DFT-LDA gives a SbGaS2Te(010) slab (No. 9) (film thickness 18.6 Å) a VBM depth below vacuum of 5.3 eV. DFT-LDA predicts that a nanosheet of Sn2ZnO3 (No. 31) (1L nanosheet) has a VBM depth below vacuum of 5.6 eV. HSE gives nickel substituting for indium in a sheet of ordered In0.5Ga0.5Te (sublattice concentration 1/9) (remark: doubtful) a VBM depth below vacuum of 5.4 eV. r2SCAN+D3(BJ) gives a nanosheet of NbSe2Cl2 (No. 2) (1L nanosheet) a VBM depth below vacuum of 5.5 eV. HISS+SOC gives a CaBiO2I(100) slab (No. 107) (film thickness 6.0 Å) a VBM depth below vacuum of 4.8 eV. GGA-PBEsol gives the (100) surface of CsNaTe (P4/nmm) (5.2 Å film) a VBM depth below vacuum of 3.0 eV. HISS gives a Mg2Cd3S2Se3(010) slab (No. 8) (film thickness 6.3 Å) a VBM depth below vacuum of 6.8 eV. GGA-PBEsol gives the (001) surface of wolframite InTaO4 (P2/c) (5.2 Å film) a VBM depth below vacuum of 6.9 eV.